Calculated properties

Crystal	Space group	Case	Theory	Remark	Result
monoclinic Lu<sub>3</sub>Sc<sub>3</sub>P<sub>2</sub>As<sub>3</sub>Sb	Cm, no. 8	-	rev-vdW-DF2	-	density of states within about 0.4 eV of the Fermi level 0.150 states/eV per atom
argyrodite Li<sub>6</sub>PO<sub>5</sub>Br	-	+0.5% biaxial strain in the (001) plane	SevenNet-0 (machine-learned potential)	-	volume 11.5 Å³/atom
tetragonal Fe<sub>6</sub>Co<sub>2</sub>PdNi	P4mm, no. 99	-	PBEsol	-	density 8.913 g/cm³; mean distance to the nearest neighbour 2.447 Å; lattice constant a 2.748 Å; lattice constant c 15.25 Å; mean distance from the Pd site to its 12 nearest neighbours 2.680 Å
InAl3Sb3As	P3m1	-1% biaxial strain in the (11-20) plane	PET-MAD-S 1.6 (machine-learned potential)	-	volume 28.7 Å³/atom
trigonal HfTi<sub>2</sub>Se<sub>6</sub>	P-31m, no. 162	P-31m order with 33% unlike pairs	HSE06+D3(BJ)	doubtful: it includes the strain energy of another functional's geometry	energy of formation -1.34 eV/atom
trigonal Ru<sub>2</sub>Ga<sub>2</sub>Ge	P-3m1, no. 164	-	MACE-MPA-0 (machine-learned potential)	-	shear modulus (Hill average) 44.54 GPa; Young's modulus (Hill average) 120.4 GPa; elastic constant C11 189.7 GPa; elastic constant C12 104.0 GPa; elastic constant C13 99.07 GPa; elastic constant C33 234.2 GPa
cubic Cs<sub>2</sub>ScAgF<sub>6</sub>	Fm-3m, no. 225	-	PBEsol	-	mean electron mass 0.56 m_e
hexagonal AlP<sub>5</sub>N<sub>5</sub>As	P-6m2, no. 187	-	PET-OMat-S (machine-learned potential)	doubtful: it includes the strain energy of another functional's geometry	energy of formation 1.01 eV/atom
trigonal Ba<sub>2</sub>Li<sub>6</sub>In	P-3m1, no. 164	+3% uniaxial strain along [0001]	PET-OMat-S (machine-learned potential)	-	volume 29.1 Å³/atom
rhombohedral GdHfN<sub>2</sub>	R-3m, no. 166	-	PBEsol	-	computed band gap 0.00 eV
orthorhombic Ba<sub>2</sub>CdAs<sub>2</sub>	Ibam, no. 72	-	PET-OMAD-S (machine-learned potential)	-	bulk modulus 39 GPa
CaYSe2	R-3m	-	PBEsol	-	density of states within about 0.2 eV of the Fermi level 0.360 states/eV per atom; mean Fermi velocity 6.449 10⁵ m/s
tetragonal TaNbWMo	P4<sub>2</sub>22, no. 93	-	LDA	doubtful: it includes the strain energy of another functional's geometry	energy relative to the F-43m order -2.007 meV/atom
rhombohedral DyPdCu<sub>3</sub>Au	R3m, no. 160	-	PBEsol	-	energy of formation -0.39 eV/atom
monoclinic MgVI<sub>4</sub>	P2/m, no. 10	-	HSE06+D3(BJ)	-	net moment 0.50 μB/atom
trigonal Ta<sub>5</sub>Nb	P-3m1, no. 164	-0.75% uniaxial strain along [0001]	PBEsol	-	density of states within about 0.2 eV of the Fermi level 1.263 states/eV per atom; energy relative to the unstrained cell 0.613 meV/atom; uniaxial stress, positive in tension -1.459 GPa
LiLa2NbO6	P21/c	+1.2% biaxial strain in the (001) plane	PBEsol	-	volume 12.8 Å³/atom
InTaO4	Cmcm	-	optB88-vdW	-	computed band gap 2.77 eV
tetragonal PtFe<sub>6</sub>Ni<sub>7</sub>	P4/mmm, no. 123	-	r²SCAN	-	volume 11.5 Å³/atom
trigonal In<sub>2</sub>TiF<sub>6</sub>	P-3m1, no. 164	+1.6% uniaxial strain along [1-100]	PET-MAD-S 1.6 (machine-learned potential)	-	energy relative to the unstrained cell 0.303 meV/atom; uniaxial stress, positive in tension 0.284 GPa
tetragonal C<sub>4</sub>H<sub>12</sub>Cl<sub>2</sub>CoN<sub>20</sub>	P4nc, no. 104	-	r²SCAN	-	lowest optical phonon at the zone centre (negative if imaginary) 48.42 cm⁻¹
tetragonal Cs<sub>3</sub>TaSe<sub>4</sub>	I-42m, no. 121	-	r²SCAN	-	volume 51.4 Å³/atom
monoclinic HgSnSTe	P2/m, no. 10	-	vdW-DF3-opt1	-	computed band gap 0.00 eV
hexagonal lutetium(III) chloride	P6<sub>3</sub>/m, no. 176	on the lattice of LuBr3	SCAN+rVV10	-	computed smallest direct gap 4.525 eV
trigonal CsK<sub>5</sub>P<sub>2</sub>	P3m1, no. 156	-	PBEsol	without LO-TO splitting	top optical phonon 168 cm-1
monoclinic Al<sub>4</sub>S<sub>3</sub>Se<sub>2</sub>Te	Cm, no. 8	-	HSE06+D3(BJ)	-	density of states within about 0.2 eV of the Fermi level 0.080 states/eV per atom
orthorhombic Ga<sub>8</sub>Te<sub>3</sub>Se	Amm2, no. 38	-	r²SCAN	-	energy of formation 0.02 eV/atom
rhombohedral SrBiFeTiO<sub>6</sub>	R3, no. 146	-	r²SCAN	not the ground state; doubtful	mean electron mass 2.85 m_e
orthorhombic Ti<sub>2</sub>V<sub>2</sub>CN<sub>3</sub>	Cmmm, no. 65	-	GFN1-xTB (tight binding)	-	volume 8.4 Å³/atom
BaAl4Se7	C2/c	-	PBEsol	-	energy of formation -1.02 eV/atom
orthorhombic Rb<sub>2</sub>MnBr<sub>4</sub>	Fmmm, no. 69	+2% uniaxial strain along [001]	BLYP	-	largest spin moment on one atom 4.460 μB
TaCu2Al5	I4/mmm	-	HISS	-	volume 14.5 Å³/atom